Computed values

9R metallic lithium(0001) slab, 7.4 Å thick layer / BLYP (remark: doubtful: it includes the strain energy of another functional's geometry) / surface energy 0.35 J/m²
Ba3ScNb2O9 (P-3m1), La substituting for Ba (site 2 of 2), 1 in 6 / DFT (r2SCAN) (remark: doubtful: it includes the strain energy of another functional's geometry) / ΔE_sub 0.25 eV
perovskite caesium calcium hydride (Pm3̄m, #221) / HSEsol / directionally averaged hole effective mass (harmonic mean) 0.812 mₑ / Voigt–Reuss–Hill shear modulus 21.51 GPa / modulus of elasticity (Hill average) 50.55 GPa / elastic stiffness constant C11 55.35 GPa / elastic stiffness constant C12 11.18 GPa / elastic stiffness constant C44 21.14 GPa
HfTi₂Ge₂ (P4/mbm, #127) / DFT-PBEsol / formation energy from the elements -0.72 eV per atom